Simulation summary

When LiV2N3 (Cmcm) is calculated with r2SCAN, harmonic, the r2SCAN frequency of the lowest optical mode at Γ (negative values denote imaginary frequencies) is 144 cm^-1, the highest Γ-point phonon frequency without LO-TO splitting (r2SCAN) is 670 cm^-1, the lowest phonon frequency at cell-doubling wave vectors from r2SCAN (negative values denote imaginary modes) is 72 cm^-1, the max. imag. phonon freq. (r2SCAN, listed as negative, 0 if none) is 0 cm^-1, the r²SCAN maximum phonon frequency ω_max is 703 cm^-1 and the first moment of the normalized r2SCAN phonon density of states is 407 cm^-1.
When Zr2CdN (P63/mmc) is calculated with r2SCAN, harmonic, the r2SCAN frequency of the lowest optical mode at Γ (negative values denote imaginary frequencies) is 55 cm^-1, the highest Γ-point phonon frequency without LO-TO splitting (r2SCAN) is 515 cm^-1, the lowest phonon frequency at cell-doubling wave vectors from r2SCAN (negative values denote imaginary modes) is 33 cm^-1, the max. imag. phonon freq. (r2SCAN, listed as negative, 0 if none) is 0 cm^-1, the r²SCAN maximum phonon frequency ω_max is 523 cm^-1 and the first moment of the normalized r2SCAN phonon density of states is 233 cm^-1.